First-principles data

rhombohedral ordered Sc0.4In0.4Ga0.2N in R3m, No. 160, neutral Ga(In) defect (site 2 of 2), 30 atoms per supercell / PBE0 / theoretical widest gap in the density of states around EF: 2.813 eV / theoretical gap between the highest occupied and lowest unoccupied levels: 2.813 eV
γ-trisilicon tetranitride, In(Si) defect (6-fold site), 1 out of 12 / DFT (r2SCAN) (remark: doubtful: it includes the strain energy of another functional's geometry) / ΔE_sub: 6.80 eV